Calculated properties

BiBO3 (space group P21/c, #14) was studied in HSE06, where its calculated Eg (direct) equals 4.407 eV. Within HSE12s, a (100)-oriented surface of MgGaAs (space group C2, #5) (11.1 Å thick film) is found to have a calculated Eg (direct) of 0.465 eV.